Calculated properties

DFT (r2SCAN) run on Ni3ZnB [#51] finished: calculated E_g = 0.00 eV
r2SCAN+U run on BaYMn2O5 [#129] finished: R at λ = 450 nm = 13 %, R at λ = 550 nm = 12 %, R at λ = 633 nm = 10 %, R at λ = 650 nm = 10 %
hybrid DFT (HSE06) run on IrNb9S20 [#2] finished: calculated band gap with SOC = 0.00 eV
DFT (r2SCAN) run on MgCdS2 [#156] finished: average Mg Bader charge = 1.68 e, average Cd Bader charge = 0.94 e, average S Bader charge = -1.31 e
DFT (r2SCAN) run on ZnGaAlSe4 [#82] finished: B_0 = 44 GPa
r2SCAN+rVV10 run on KBe2ScCl8 [R-3] finished: m_h (∥ ab) = 3.5 m_0
DFT (r2SCAN) run on Mg2(Se2O5)(SeO3) [P-1] finished: average Mg Bader charge = 1.78 e, average Se Bader charge = 2.07 e, average O Bader charge = -1.22 e
DFT (r2SCAN) run on La2Ir4ZnGa3 [#115] finished: free-carrier plasma energy without interband screening = 3.42 eV, lowest principal unscreened plasma frequency = 2.88 eV, lowest plasmon energy ħω_pl = 13.79 eV, solar absorptivity of the opaque material = 43 %, T_vis of a 10 nm film = 19 %, hyperbolic window width = 0.00 eV
DFT (r2SCAN) run on CuInHfS3 [P21/m] finished: electron effective mass along b = 0.35 m_0, electron effective mass m_e* at 2° from a = 2.1 m_0, electron m* at 2° relative to the a–b plane normal = 38 m_0
DFT (r2SCAN) run on FeCuSb [P4/nmm] finished: density of states at the Fermi energy = 0.38 per eV per atom
DFT (r2SCAN) run on Sc2Mn3Fe [#63] finished: occupation n_3d per Sc atom = 2.0, centre of gravity of the occupied Sc 3d states with respect to the Fermi energy = -1.44 eV, occupation n_3d per Mn atom = 5.7, centre of gravity of the occupied Mn 3d states with respect to the Fermi energy = -2.73 eV, occupation n_3d per Fe atom = 6.8, centre of gravity of the occupied Fe 3d states with respect to the Fermi energy = -2.27 eV
DFT (r2SCAN) run on MgIn4Sn4 [I4/mmm], 119Sn Mössbauer spectrum finished: Sn isomer shift δ (vs. CaSnO3 or SnO2) = 2.79 mm/s, tin quadrupole splitting Δ = 0.39 mm/s, V_zz at the Sn nucleus = -4.66 ×10²¹ V/m², EFG asymmetry parameter η at the Sn site = 0.14
DFT (r2SCAN) run on EuGd2BeO5 [P21/c], 155Gd Mössbauer spectrum finished: mean isomer shift δ with respect to a source in SmPd3 = 0.56 mm/s
DFT (r2SCAN) run on ZnGa4Al [C2/c] finished: shortest Ga–Al distance = 2.68 Å, nearest-neighbour spacing d(Ga–Ga) = 2.68 Å, shortest Zn–Ga distance = 2.68 Å
DFT (r2SCAN) run on Sn2AsP [#38] finished: bare plasma frequency ω_pl = 7.23 eV, root mean square (RMS) electron velocity on the Fermi surface = 13.7 ×10⁵ m/s, ρλ = 13.2 ×10⁻¹⁶ Ω m², min. plasma freq. = 2.71 eV, largest principal plasma frequency = 8.79 eV, best-axis ρλ = 9.16 ×10⁻¹⁶ Ω m²
DFT (r2SCAN) run on Ru3GaGe2 [#123] finished: density of states at the Fermi energy = 0.26 per eV per atom
r2SCAN+U run on AcMnAsO6 [P312] finished: magnitude of the O quadrupole coupling constant = 5.09 MHz, maximum oxygen nuclear quadrupole resonance (NQR) frequency = 1.35 MHz
DFT (r2SCAN) run on Mg6Ag5Ga [Cmmm] finished: E_form = -0.20 eV per atom
DFT (r2SCAN) run on Na3LiCe2S6 [C2/m] finished: r2SCAN band gap before spin-orbit correction = 1.51 eV
hybrid DFT (HSE06) run on KTlZnCl6 [#149] finished: calculated E_g = 3.63 eV
DFT (r2SCAN) run on FeCo6Si3 [#11] finished: calculated E_g = 0.00 eV
r2SCAN+rVV10 run on Ba2CuAgN [#11] finished: small-sphere absorption in water over the 400–700 nm range = 21 μm²/μm³, small-sphere absorption in water over the 700–1350 nm range = 7.9 μm²/μm³
r2SCAN+rVV10 run on C8H12Cl4N4Sn [#14] finished: atomic volume = 11.5 Å^3/atom
DFT (r2SCAN) run on Cu3Ag [#129] finished: avg. Im ε_inter for λ from 800 to 2500 nm = 6.7
r2SCAN+rVV10 run on CsLiBr2 [P4/nmm] finished: B/G = 2.41, longitudinal elastic wave velocity (v_l) = 2.71 km s⁻¹, transverse sound velocity = 1.40 km s⁻¹, average acoustic velocity = 1.57 km s⁻¹, Debye temperature = 146 K, minimum phonon thermal conductivity = 0.30 W/m·K
DFT (r2SCAN) run on Y2Pt [#62] finished: L* (CIELAB colour) = 77, color coordinate a* = -2, b* value = 12, colour coordinate C* (CIELAB) = 13
r2SCAN+rVV10 run on TlUTiTe5 [#51] finished: Te-5p N(E_F) per eV per Te atom = 0.17
DFT (r2SCAN) run on CoNi3Pt12 [#123] finished: site-resolved magnetic moment (Co) = 2.30 μB
DFT (r2SCAN) run on Co5RhIr4 [#2] finished: shear modulus G = 143 GPa, elastic modulus = 361 GPa, Poisson's ratio ν = 0.26, D_calc = 15.3 g/cc, B = 252 GPa, universal anisotropy index A^U = 0.81
r2SCAN+U run on BaFeAtO6 [P312] finished: shortest At–O distance = 2.00 Å, shortest Fe–O distance = 2.03 Å, shortest Ba–O distance = 2.71 Å
r2SCAN+U run on Fe2PaF11 [#72] finished: V_zz at the Fe nucleus = -5.81 ×10²¹ V/m², EFG asymmetry parameter η at the Fe site = 0.81
r2SCAN+U run on NaCeP2O7 [#62] finished: energy above the convex hull = 1 meV per atom, D_calc = 3.87 g/cc